PBEsol predicts that the As2 Ga2 In1 Sb1 (100) surface (Imm2) (8.4 Å thick film) has a calculated bandgap energy of 0.83 eV.